[r²SCAN] rhombohedral GaNi6Ca3B2 (space group #166): interband ε2 (0.5 eV) = 68, interband ε2 (0.75 eV) = 46, interband ε2 (1 eV) = 35, interband ε2 (1.25 eV) = 30, interband ε2 (1.5 eV) = 19, interband ε2 (2 eV) = 12
[r²SCAN] tetragonal Pt4Rh5Fe (space group #123): bulk modulus = 261 GPa